ZrHf$_{2}$C$_{3}$ (space group C2/m, #12), neutral V$_{\mathrm{C}}$ (next to 3 Hf and 3 Zr), relative to the pure elements, supercell of 24 atoms
functional: GGA-PBEsol
E$_{f}$: 1.43 eV

InBP$_{2}$ (space group P3m1, #156), (11$\bar{2}$0) surface, slab thickness = 7.2 Å
functional: PBEsol+D3
conduction band minimum below the vacuum level: 4.07 eV

CdRb$_{2}$O$_{2}$ (space group Pbcn, #60), (001) surface, slab thickness = 12.6 Å
functional: GGA-PBEsol
ionization energy: 3.02 eV

CuY$_{2}$O$_{4}$ (space group Cmce, #64), (110) surface, slab thickness = 9.8 Å
functional: HISS
remark: doubtful: it includes the strain energy of another functional's geometry
surface energy: 1.60 J m-2

MgCd3Zn2S6 (space group P31m), (10-10) surface, 17.9 Å film
functional: r2SCAN+D4
calculated smallest direct gap: 2.447 eV

zircon gadolinium vanadate, Ir$_{\mathrm{V}}$, 1-in-6 replacement
functional: HISS
remark: doubtful
calculated widest gap in the density of states around E$_{F}$: 2.771 eV

CuAg$_{9}$ (space group Pmmm, #47)
functional: HSE12s
calculated energy band gap: 0.00 eV

Mn$_{23}$C$_{6}$ (space group Fm$\bar{3}$m, #225), Al$_{\mathrm{Mn}}$ (3-fold site), 1-in-23 replacement
functional: PBEsol+DMFT
maximum dynamically screened moment of a d shell in the paramagnetic state: 0.873 μB
maximum equal-time d-shell moment: 2.235 μB

GaScO$_{3}$ (space group C2/c, #15), H$_{\mathrm{O}}$ (next to 1 Ga and 2 Sc), 1-in-24 replacement
functional: HSE
a-axis lattice constant: 9.738 Å
lattice parameter b: 9.073 Å
unit-cell parameter c: 5.408 Å
average of the 3 shortest interatomic distances from the doping site: 1.995 Å
change in average atomic volume: 0.110 %

Sn$_{3}$O$_{4}$ (tritin tetroxide) (space group P2$_{1}$/c, #14), Ta$_{\mathrm{Sn}}$ (3-fold site), 1-in-12 replacement
functional: MS-B86bl
remark: doubtful: it includes the strain energy of another functional's geometry
ΔE$_{sub}$: 0.67 eV

Pd$_{12}$W (space group Im$\bar{3}$, #204), neutral W$_{\mathrm{Pd}}$, calculated in a cell of 26 atoms
functional: r2SCAN+SOC
electronic density of states near the Fermi level (within about 0.4 eV): 0.847 states/eV per atom

MnBaP$_{2}$S$_{8}$ (space group P$\bar{3}$, #147)
functional: r2SCAN+rVV10
largest atomic spin magnetic moment: 3.119 μB

Ga$_{2}$PdY (space group Cmcm, #63), (010) surface, slab thickness = 15.0 Å
functional: vdW-DF3-opt1
calculated energy band gap: 0.00 eV

Zn$_{3}$Hg$_{2}$Se$_{4}$Te (space group Imm2, #44), (010) surface, slab thickness = 6.3 Å
functional: GGA-PBEsol
ionization energy: 4.84 eV

YCuPb, (10-10) film, about 8 Å thick, with Ni for the outermost Cu
functional: r²SCAN
electron work function: 4.47 eV

CuRhSe$_{4}$ (space group P2/m, #10), (100) surface, slab thickness = 14.4 Å
functional: GGA-PBEsol
electron work function: 5.66 eV

FrScSe2 (space group P63/mmc)
functional: N12-SX
calculated energy band gap: 2.26 eV

PdPt7Zn3 (space group Cm)
functional: r²SCAN
ΔH$_{f}$: -0.33 eV/atom

Ge5Te6 (space group C2/m)
functional: rVV10
electronic density of states near the Fermi level (within about 0.4 eV): 0.528 states/eV per atom

Al$_{5}$W (space group P6$_{3}$22, #182), Li$_{\mathrm{W}}$, 1-in-8 replacement
functional: GGA-PBEsol
electronic density of states near the Fermi level (within about 0.4 eV): 0.248 states/eV per atom

TiBaAsPO$_{8}$ (space group P3, #143)
functional: GGA-PBEsol
average volume per atom: 13.8 A^3/atom

CoPt2Cu (space group R3m), (11-20) surface, 5.3 Å film
functional: PET-OMat-S (machine-learned potential)
surface energy: 2.04 J m-2

BiSc$_{2}$S (space group R$\bar{3}$m, #166), (11$\bar{2}$0) surface, slab thickness = 5.7 Å
functional: GGA-PBEsol
calculated energy band gap: 0.00 eV

Ga$_{2}$ZnSr (space group Cmcm, #63)
functional: MACE-MPA-0 (machine-learned potential)
ΔH$_{f}$: -0.35 eV/atom